DFT results

formula & system & method & remark & +2/+1 CTL relative to the GaAs VBM [eV] \\
\hline
near-interfacial O vacancy in the Al2O3/GaAs(001) heterostructure (As-terminated substrate) & 4.0 Å into amorphous Al2O3 from interface 1, the upper As-terminated GaAs(001) face against Al2O3, site bonded to 3 Al & DFT (r2SCAN) & one site in one model; a metastable level in HSE06; not converged with the cell's size; a lower structure may be missing; the same calculation in HSE06 missed its lab check & 0.32 \\